An O atom (bonded to 2 In and 1 Zn; 3.26 Å from the defect) at an O vacancy (charge 0; the missing O was bonded to 3 In; nearest metals In at 1.9 Å, In at 2.1 Å, In at 2.4 Å, Ga at 3.3 Å and Ga at 3.6 Å) in a-InGaZnO4 at a low density of 4.75 g/cm³ was studied in LAK on r²SCAN geometries (remark: such values missed their lab check; a learned potential made the glass), where its quadrupole coupling C_Q of ¹⁷O equals 5.07 MHz.

An O atom (bonded to 1 In, 1 Ga and 1 Zn; 2.82 Å from the defect) at an O vacancy holding one H (charge -1; as H on metal; the missing O was bonded to 1 In, 1 Ga and 1 Zn; nearest metals Ga at 2.1 Å, Zn at 2.3 Å, Zn at 3.1 Å, In at 3.4 Å and Zn at 3.5 Å) in a-InGaZnO (In:Ga:Zn = 1:3:6) was studied in HSE06 on r²SCAN geometries (remark: such values missed their lab check; a learned potential made the glass; it may ionize in a larger cell; metals trap two of the electrons, and in HSE06 such forms are almost never as stable as charge +1), where its quadrupole coupling C_Q of ¹⁷O equals 4.46 MHz.

An O atom (bonded to 3 In and 1 Zn; 3.67 Å from the defect) at interstitial H (charge +1; as a hydroxyl; nearest metals In at 2.7 Å, In at 2.8 Å, In at 2.9 Å, In at 3.0 Å and In at 3.1 Å) in a-InGaZnO (In:Ga:Zn = 4:1:1) was studied in LAK on r²SCAN geometries (remark: such values missed their lab check; a learned potential made the glass; includes a lasting rearrangement of the glass), where its quadrupole coupling C_Q of ¹⁷O equals -1.81 MHz.

Within r²SCAN with semicore states, an O atom (bonded to 1 In and 3 Zn at 2.01 to 2.20 Å) in a-InGaZnO (In:Ga:Zn = 5:1:3) (quenched, defect-free, sample ID 3) (remark: such values missed their lab check; a learned potential made the glass) is found to have a quadrupole coupling C_Q of ¹⁷O of 2.13 MHz.